DFT results

We ran r²SCAN on HSE06 geometries on the Ca-vacancy pair (Ca_Y–V_O) in cubic yttrium(III) oxide (Ia-3, No. 206) (charge 0, spin 1/2, on the Y site with 6 O at a mean 2.28 Å, about C1 symmetry, nucleus: O with 4 Y at 2.23 to 2.30 Å, 2.23 Å from the atom with the most spin) and found that its quadrupole coupling eQVzz/h of ¹⁷O is -0.87 MHz and its net spin on the atom (in its Voronoi cell) is 0.011 electrons.

When the F-Mg pair (F_O–Mg_Ga) in β-gallia (C2/m, No. 12) (charge 0, on the O site with 3 Ga at 1.84 to 1.94 Å and the Ga site with 6 O at 1.94 to 2.07 Å, atom: O with 2 Ga at 1.80 to 1.91 Å and 1 Mg at 2.00 Å, 2.0 Å from the defect) is calculated with r2SCAN, the Bader charge of O (ground state) is -1.35 e and the change in the Bader charge of O (from the perfect crystal) is -0.05 e.